Calculated properties

With HSE06-D3(BJ)//r2SCAN+rVV10, we obtain for the reaction [C4H9O3P]H* + Hf(MeCp)2Me(OMe) → [C4H9O3P]Hf(MeCp)2(OMe)* + CH4 (Hf(MeCp)2Me(OMe) = methoxo(methyl)bis(methylcyclopentadienyl)hafnium) at a full inhibitor layer of butylphosphonic acid (bound by BuPO3H2 + OH* → PC4H10O3* + H2O; 3.4 per nm²), less one molecule per cell, on amorphous SiO2 with 4.1 OH per nm² (1.45 nm² cell) (remark: not checked against measurements; from a constrained structure, not a true saddle; one patch of a glass that a learned potential made; the slab has a lower form; the true top may be higher) a transition-state energy relative to the separated reactants of -0.22 eV and a reaction barrier from the adsorbed state of 0.78 eV.